First-principles data

The carbon-oxygen complex with each atom occupying its own nickel vacancy in an off-centre position in NiAl (Pm-3m, No. 221) (CsCl-type, 108 sites, relaxed pair distance 2.76 Å, unrelaxed site spacing 2.86 Å, sharing 2 host nearest neighbours, C neighbours 1 Ni + 4 Al, O neighbours 4 Al + 1 Ni) was studied in r2SCAN (remark: not checked against measurements; the lone C has another site of nearly the same energy; may include binding to the vacancies beside the guests), where its binding energy (positive for attraction) equals 0.428 eV.
Within r2SCAN, a Ge vacancy near the interface of HfO2/SiO2 on Si0.75Ge0.25(001) strained to Si (7.3 Å into the Si0.75Ge0.25 from interface 4, the lower (001) face of Si0.75Ge0.25 against SiO2, at a site bonded to 1 Ge + 3 Si) (remark: one site in one model; one charge is only metastable; a nearby site is lower; a lower state of another sort isn't counted; not converged with the cell's size; the same calculation in HSE06 missed its lab check) is found to have a trap energy ET − EV for the +2/+1 transition, with respect to the Si0.75Ge0.25 valence band of -0.44 eV.
An ordered monolayer of the phosphonic acid C12H24F3O3P (R-PO(OH)2 → RPO3H* + ½ H2, R = 12,12,12-trifluorododecyl) on bare Al(111) surface (Γ = 3.63 molecules nm⁻², 1/cell) was studied in r2SCAN+rVV10 on rev-vdW-DF2 geometries (remark: this kind of calculation missed its lab check; such changes were mostly too negative; a thicker slab binds a little more weakly), where its overlayer-induced change in work function ΔW equals -0.95 eV.
Within r2SCAN + T-matrix and Boltzmann transport, Be on Ga's site in ZnInGaO4 (R3m) (ordered model, charge -1, no free-carrier scattering, 1e20 defects/cm³) (remark: this method missed its lab check on dopants that give free carriers; the real, disordered material conducts heat much less well) is found to have a mean rate of pure mass-difference scattering of phonons by defects at 1.5 THz of 0.36 ns⁻¹ and a mean rate of pure mass-difference scattering of phonons by defects at 4 THz of 3.7 ns⁻¹.
The N_O-Cl_O complex in baddeleyite (ZrO2) (charge -1, spin 1/2, on the O site with 4 Zr at a mean 2.21 Å and the O site with 3 Zr at a mean 2.09 Å, about C1 symmetry, nucleus: Zr with 7 O at 2.06 to 2.28 Å, 3.11 Å from the atom with the most spin) was studied in HSE06 (remark: hardly checked against measurements for such a metal; much of the isotropic part may be the PAW potential's error; the isotropic part is numerically unsure by about 3 MHz; the orbital term is left out, and may be large; the isotropic part lacks core polarization), where its smallest-magnitude principal value of the ⁹¹Zr hyperfine tensor equals 18.5 MHz, its zirconium-91 principal hyperfine coupling (intermediate in magnitude) equals 35.3 MHz and its largest-magnitude principal value of the ⁹¹Zr hyperfine tensor equals 42.6 MHz.
SiH2I2 on bare TiN(111) (Ti termination) (coverage 1.08 per nm², reacted: split into SiH (on Ti), H (on Ti) and 2 × I (on Ti), 1 Si-H and 2 I-Si bonds opened) was studied in rev-vdW-DF2, where its closest bonding distance of adsorbate I to surface Ti equals 2.77 Å.
Within DD-PBE0 on HSE06 geometries, Si on Al's site next to Ti on Al's site in wurtzite AlN (P63mc) (charge -1, spin 3/2, about C1 symmetry, nucleus: N with 4 Al at 1.85 to 1.91 Å, 3.51 Å from the atom with the most spin) is found to have a ¹⁴N isotropic hyperfine coupling constant of 15.2 MHz, a ¹⁴N anisotropic hyperfine constant b (A∥ = a + 2b) of 0.91 MHz, a quadrupolar coupling constant CQ for nitrogen-14 of -0.20 MHz and an integrated spin magnetization in the atom's Voronoi volume of 0.081 electrons.
N on O's site next to Zn on Ga's site in β-Ga2O3 (C2/m) (charge +2, at a 4-fold site of Ga and a 3-fold site of O, C1 symmetry, atom: the defect's N, with 1 O and 1 Zn as neighbours) was studied in r2SCAN, where its O-N-Zn angle equals 117 degrees.
An ordered monolayer of the carboxylic acid C7H5F9O2 (R-COOH → RCOO* + ½ H2, R = 1H,1H,2H,2H-perfluorohexyl) on bare Ni(111) (2.75 molecules per nm², 1 per cell) was studied in rev-vdW-DF2 (remark: not checked against measurements), where its ΔE_rxn per molecule (vs uncoated surface + gas, negative if favourable) equals -1.19 eV, its area-normalized reaction energy with respect to the uncoated substrate and the vapor (negative values favorable) equals -3.3 eV/nm² and its substrate work function before coating equals 5.36 eV.
Within HSE06-D3(BJ)//r2SCAN+rVV10, the etch step (*NH)(*O)Si(OH)2 + H2O(g) → (*O)Si(OH)3 + *NH2 (H2O breaking the Si-N back bond; once the site has reacted with 1 H2O) on amorphous Si2N2O with 1.7 NH2, 3.4 OH and 3.4 NH per nm² (at the Si that starts bonded to O at 1.62, O at 1.63, O at 1.66 and N at 1.71 Å, whose 1.71 Å bond breaks, 1.18 nm² cell) (remark: r2SCAN+rVV10 missed its lab check on barriers; its edge-sharing tetrahedra may be unusually reactive; one patch of a glass that a learned potential made; one site of one small amorphous model; the surface is metastable, as it has a lower form) is found to have a ΔE‡ relative to the adsorbed reactants of 2.18 eV, a saddle-point energy relative to the separated-reactant asymptote of 1.46 eV and a backward barrier of 0.48 eV.
The N_O-N_O complex in ferroelectric orthorhombic HfO2 (charge +3, spin 1/2, on the O site with 3 Hf at a mean 2.10 Å and the O site with 4 Hf at a mean 2.18 Å, about C1 symmetry, nucleus: O with 3 Hf at 1.96 to 2.12 Å, 3.06 Å from the atom with the most spin) was studied in DD-PBE0 on HSE06 geometries (remark: the electron may be partly the host's own; the sign means little, as η is near 1), where its ¹⁷O NQCC equals -1.20 MHz.
An O atom (bonded to 4 Zn; 3.57 Å from the defect) at interstitial H (charge -1; as a hydroxyl; nearest metals Zn at 2.7 Å, In at 2.7 Å, Zn at 2.8 Å, Zn at 3.1 Å and Zn at 3.1 Å) in amorphous In-Zn oxide (In:Zn = 1:2) was studied in r2SCAN (remark: not checked against measurements; a learned potential made the glass; it may ionize in a larger cell; metals trap two of the electrons, and in HSE06 such forms are almost never as stable as charge +1; includes a lasting rearrangement of the glass; without the cell's charged background, about 0.2 eV higher per unit of positive charge; with the core hole its sign may differ), where its initial-state O 1s core-level binding energy shift relative to the O average in the defect-free film equals -0.43 eV and its initial-state O 1s core-level binding energy shift relative to the same atom in the defect-free structure equals -0.05 eV.